[r2SCAN+rVV10] α-cristobalite SiO2(101) with 4.9 single silanols per nm², gain peak (mostly the antisymmetric N-C stretch of CH3 bonded to N) in the infrared difference spectrum (after less before, reacting groups only, field normal to the surface, 20 cm-1 line width) of the step O-SiMe3* + SiH(NMe2)3 → O-SiH(NMe2)2* + SiMe3(NMe2) (earlier: SiMe3(NMe2) binds at O-H and loses NMe2 as HNMe2), 1.6 nm² cell (remark: such values missed their lab check in r2SCAN+rVV10; the product may have lower forms): harm. freq. = 1171 cm⁻¹